First-principles data

Formula & Symmetry & Case & Method & Remark & Calculated energy band gap [eV] \\
\hline
TiPtAl2 & P4/mmm, tetragonal & - & M06-SX & - & 0.0 \\
La12Sn3Al & P4/mmm, tetragonal & - & hybrid DFT (HSE06) & - & 0.0 \\
Ca2TiO4 & I4/mmm & - & HSE03 & - & 3.2 \\
LaTaO4 & Pbca, orthorhombic & under biaxial strain of +2.4% in the (001) plane & DFT (r2SCAN) & - & 3.4 \\
MgHgSi2As4 & Aem2 & - & TASK & - & 0.8 \\
MgSnSi2O7 & C2, monoclinic & - & hybrid DFT (HSE06) & - & 5.5 \\
Cr4SiN3 & P63/mmc, hexagonal & - & PBEsol+DMFT & not the ground state & 0.0 \\
Ru5Ni & Cmmm & - & DFT (PBEsol) & - & 0.0 \\